A Si atom (in C6H18N3Si; bonded to 3 N, and to Ta of the surface) of reacted SiH(NMe2)3 (split into C6H18N3Si (on Ta) and H (on Ta)) on bare (110)-oriented tantalum surface (coverage 0.81 per nm²) was studied in r²SCAN+rVV10 (remark: other products may be lower), where its shortest Si–N bond length equals 1.73 angstrom, its maximum Si–N bond length equals 1.87 angstrom, its interatomic distance of the Si-Ta bond (adsorbate to substrate) equals 2.66 angstrom and its z coordinate relative to the highest non-hydrogen atom of the slab without adsorbate equals 2.4 angstrom. Within r²SCAN+rVV10, a surface Si atom (bonded to 3 N, and to C of the adsorbate; 0.5 Å above the adsorbate-free surface's top heavy atom; one of 2 alike) beside reacted GaMe3 (split into CH3Ga (on N) and 2 × CH3 (on Si)) on adsorbate-free β-Si3N4(10-10) (coverage 0.76 per nm²) (remark: other products may be lower) is found to have a shortest Si–N bond length of 1.72 angstrom, a maximum Si–N bond length of 1.77 angstrom and a surface–adsorbate Si–C bond length of 1.84 angstrom.